Simulation summary

SrGeIrO6 in P-31c, 193Ir Mössbauer spectrum by r²SCAN -> δIS (Ir, rel. to Ir metal) 0.86 mm/s
Ba2MoO4 in Immm by r2SCAN+U -> electric field gradient Vzz at Ba -2.33 ×10²¹ V/m², electric field gradient asymmetry η at the barium nucleus 0.18, absolute value of eQV_zz/h at the barium nucleus 13.3 MHz, frequency of the uppermost Ba NQR line 6.68 MHz, electric field gradient Vzz at Mo 4.25 ×10²¹ V/m², electric field gradient asymmetry η at the molybdenum nucleus 0.91
AgSb3S6 in P21/m by HSE06 -> calculated band gap including spin-orbit coupling 0.00 eV
BaV4O9 in P2/c by r2SCAN+U -> bulk-to-shear modulus ratio 1.70, P-wave velocity VP 5.77 km/s, transverse speed of sound 3.31 km/s, Debye sound velocity vD 3.68 km/s, TD 478 K, theoretical minimum κL 1.3 W/m·K
YZr4S8 in R-3m by r²SCAN -> Bader partial charge averaged over Y sites 1.97 e, Bader partial charge averaged over Zr sites 2.02 e, Bader partial charge averaged over S sites -1.26 e
BaSrMn2O5 in P4/mmm by r2SCAN+U -> volume 13.2 A^3/atom
V6RhSn in Pm-3 by r²SCAN -> reflectivity (450 nm) 61 %, reflectivity (550 nm) 64 %, reflectivity (633 nm) 66 %, reflectivity (650 nm) 66 %
PdPtS4 in C2/m by r2SCAN+rVV10 -> hole DOS effective mass 5.7 m_e, 300 K effective density of valence-band states NV 3.4e+20 cm⁻³, energy spacing of the two uppermost valence bands 0.43 eV
ordered NiI0.5Br1.5 in P-3m1 by r2SCAN+U+rVV10 -> m*_DOS (electrons) 9.3 m_e, effective density of states at the conduction band edge at 300 K 7.1e+20 cm⁻³, CB1–CB2 separation within the CBM spin channel 0.02 eV, effective mass of holes 1.6 m_e, hole DOS effective mass 3.6 m_e, 300 K effective density of valence-band states NV 1.7e+20 cm⁻³
LaFeO3 in Imma by r2SCAN+U -> C11 303 GPa, C12 107 GPa, C13 117 GPa, C22 265 GPa, C23 130 GPa, C33 340 GPa
PuGe3 in Pm-3m by r²SCAN -> Pu 6d PDOS at EF (states/eV/Pu atom) 0.23, Pu 5f PDOS at EF (states/eV/Pu atom) 1.91, Ge 4s PDOS at EF (states/eV/Ge atom) 0.051, Ge 4p PDOS at EF (states/eV/Ge atom) 0.27
Ca2HfTiP4 in P2/m by r²SCAN -> Bader partial charge averaged over Ca sites 1.41 e, Bader partial charge averaged over Hf sites 1.95 e, Bader partial charge averaged over Ti sites 1.67 e, Bader partial charge averaged over P sites -1.61 e